DFT results

With HISS, we obtain for the Al–Al complex (AlSi–AlSi) in 4H-silicon carbide (h-site Si next to h-site Si, N↑ − N↓ equivalent to 1 μB with defect charge -1 and 0 μB with defect charge -2) (remark: the pair isn't bound at some charges) a mass-weighted displacement ΔQ between charge states -1 and -2 of 0.90 amu^½ Å and a maximum ionic displacement between the -1 and -2 charge states of 0.08 Å.
With HISS, we obtain for interstitial Si in diamond cubic Si (space group Fd-3m) (net spin 0 μB at charge +2 and 1 μB at charge +1) (remark: one charge is never the lowest (negative U)) a mass-weighted displacement ΔQ between charge states +2 and +1 of 3.18 amu^½ Å and a maximum ionic displacement between the +2 and +1 charge states of 0.53 Å.
With r2SCAN, we obtain for Si on Hf's site next to Si on Hf's site in monoclinic HfO2 (space group P21/c) (net spin 0 μB at charge 0 and 1 μB at charge -1) (remark: one charge is never the lowest (negative U)) a mass-weighted displacement ΔQ between charge states 0 and -1 of 6.26 amu^½ Å and a maximum ionic displacement between the 0 and -1 charge states of 0.76 Å.
Calculations on B on Si's site next to a vacancy of N in β-Si3N4 (space group P63/m) (on the N site with 3 Si neighbours at a mean 1.73 Å, net spin 1 μB at charge +1 and 0 μB at charge 0) with DD-r2SCAN (remark: one charge is never the lowest (negative U)) yield a mass-weighted displacement ΔQ between charge states +1 and 0 of 2.85 amu^½ Å and a maximum ionic displacement between the +1 and 0 charge states of 0.36 Å.